formula, symmetry, system, functional, remark, result
AgCuIn4, P4/mmm, -, PBEsol, -, B_0 64 GPa
antifluorite magnesium methanide, -, -, HSE06, -, ν (Hill average) 0.158; longitudinal wave velocity of the polycrystalline aggregate 9.271 km/s; polycrystalline transverse sound velocity 5.911 km/s; Θ_D (elastic) 817.9 K
TaV₃Ir₂Co₄, Amm2, -, r2SCAN, -, V–neighbour distance averaged over the 6 closest atoms 2.406 Å
MgSiPAs, Cc, "(0 1 0) surface plane, film thickness 12.4 Å", r2SCAN, -, calculated electronic band gap 1.23 eV
LN-type zinc metatitanate, -, "ruthenium-for-zinc substitution, 1 out of 8", r2SCAN, -, substitution energy E_sub 2.18 eV
Ti₆NO₂, P3̄1m, "(112̄0) surface plane, film thickness 5.1 Å", HSE06, -, calculated electronic band gap 0.00 eV
MgTlO6I, P312, "(11-20) surface, 10.4 Å film", r2SCAN, -, nearest-neighbor distance averaged over all atoms 1.901 Å; extent of the slab's atomic coordinates along the surface normal 10.53 Å; closest atom–atom distance 1.781 Å
VSn₂, P6₄22, "(0001) surface plane, film thickness 9.7 Å", r2SCAN, doubtful, surface energy 0.63 J/m²